Simulation summary

Task: estimate the ωB97X-D3(BJ) result for the transition state for the gas-phase abstraction reaction ScCl<sub>3</sub> + CH<sub>3</sub> → ScCl<sub>2</sub> + CH<sub>3</sub>Cl (S = 1/2 pathway).
Answer: breaking Sc–Cl bond length 2.33 angstrom, Mayer bond index of the breaking Sc···Cl bond 0.88, distance between the C and Cl atoms of the bond being made 2.11 angstrom and Mayer's bond order for the nascent carbon-chlorine bond 0.49

Task: estimate the PBE0-D3(BJ) result for gaseous ScCl2(NMe2).
Answer: central-atom-to-ligand Sc-Cl distance 2.311 angstrom, central-atom-to-ligand Sc-N distance 1.937 angstrom, intrinsic atomic orbital (IAO) charge of the central Sc atom 1.31 e and QTAIM atomic charge q(Sc) at the central atom 1.97 e

Task: estimate the ωB97X-D3(BJ) result for the reactant complex of the gas-phase ligand exchange ScCp2Cl + BH3 → ScHCp2 + BH2Cl (in the singlet electronic state).
Answer: scandium–chlorine distance for the bond that the reaction cleaves 2.35 angstrom, Mayer bond order for the scandium–chlorine bond that undergoes cleavage in the reaction 1.05, boron–hydrogen distance for the bond that the reaction cleaves 1.25 angstrom, Mayer bond order for the boron–hydrogen bond that undergoes cleavage in the reaction 0.65, d(Sc–H) for the bond formed by the reaction 1.95 angstrom and Sc–H Mayer BO (bond made in the reaction) 0.32

Q: What does ωB97X-D3(BJ) give for the post-reaction complex of the ligand exchange ScCl<sub>3</sub> + SiH<sub>2</sub>I<sub>2</sub> → ScCl<sub>2</sub>I + SiH<sub>2</sub>ClI in the gas phase (in the singlet electronic state)?
A: The scandium–chlorine distance for the bond that the reaction cleaves is 2.57 angstrom, the Mayer bond order for the scandium–chlorine bond that undergoes cleavage in the reaction is 0.42, the silicon–iodine distance for the bond that the reaction cleaves is 3.68 angstrom, the Mayer bond order for the silicon–iodine bond that undergoes cleavage in the reaction is 0.07, the d(Sc–I) for the bond formed by the reaction is 2.64 angstrom and the Sc–I Mayer BO (bond made in the reaction) is 1.04.

Q: What does PBE0-D3(BJ) give for gaseous ScCl2(SH)?
A: The central-atom-to-ligand Sc-Cl distance is 2.277 angstrom, the central-atom-to-ligand Sc-S distance is 2.366 angstrom, the intrinsic atomic orbital (IAO) charge of the central Sc atom is 1.28 e and the QTAIM atomic charge q(Sc) at the central atom is 1.96 e.

Q: What does ωB97X-D3(BJ) give for the gas-phase silylation ScCl3 + SiH2Cl2 → Sc(SiHCl2)Cl2 + HCl?
A: The internuclear separation of the reacting Sc–Cl bond in the first reactant is 2.27 angstrom, the Sc-Cl Mayer BO (reacting bond, reactant 1) is 1.09, the Hirshfeld partial charge on the Sc atom of the first reactant is 0.70 e, the length of the reacting H–Si bond in the second reactant is 1.47 angstrom and the Mayer bond order (MBO) of the reactive H–Si bond in the second reactant is 0.94.

Task: estimate the ωB97X-D3(BJ) result for an intermediate minimum on the potential energy surface for the gas-phase ligand exchange ScCl<sub>3</sub> + AlH<sub>3</sub> → ScHCl<sub>2</sub> + AlH<sub>2</sub>Cl (spin multiplicity 1, containing both the breaking and the forming bonds).
Answer: scandium–chlorine distance for the bond that the reaction cleaves 2.42 angstrom, Mayer bond order for the scandium–chlorine bond that undergoes cleavage in the reaction 0.64, aluminum–hydrogen distance for the bond that the reaction cleaves 1.70 angstrom, Mayer bond order for the aluminum–hydrogen bond that undergoes cleavage in the reaction 0.48, d(Sc–H) for the bond formed by the reaction 1.94 angstrom and Sc–H Mayer BO (bond made in the reaction) 0.48

Q: What does PBE0-D3(BJ) give for gaseous ScCl2Br?
A: The central-atom-to-ligand Sc-Cl distance is 2.267 angstrom, the central-atom-to-ligand Sc-Br distance is 2.421 angstrom, the intrinsic atomic orbital (IAO) charge of the central Sc atom is 1.29 e and the QTAIM atomic charge q(Sc) at the central atom is 1.98 e.

Task: estimate the ωB97X-D3(BJ) result for the vapor-phase conversion of ScBr<sub>3</sub> and Al(CH<sub>3</sub>)<sub>2</sub>Cl into ScBr<sub>2</sub>Cl and Al(CH<sub>3</sub>)<sub>2</sub>Br by exchange of ligands.
Answer: length of the newly formed Sc–Cl bond in the first product 2.26 angstrom, Mayer bond order (MBO) of the newly formed Sc–Cl bond in the first product 1.11, partial atomic charge (Hirshfeld) on Sc in product 1 0.63 e, newly formed Al–Br bond distance in product 2 2.27 angstrom, MBO(Al–Br) for the new bond in the second product 1.12 and Hirshfeld charge of the aluminum atom in the second product 0.55 e